Simulation summary

CdSbO3 (R3, #146) was studied in GGA-PBEsol (remark: doubtful), where its hole conductivity effective mass (directional harmonic mean) equals 2.238 m0. tetragonal VIr was studied in r2SCAN+SOC, where its electronic DOS in a window of about ±0.4 eV centered on the Fermi energy equals 1.048 states/eV per atom. Within TM, a CaO2(100) slab (Pna2_1, #33) (3.5 Å film) is found to have an electron affinity of 2.20 eV. ScNbAs (Fmmm, #69) was studied in GGA-PBEsol, where its theoretical VBM–CBM gap equals 0.00 eV.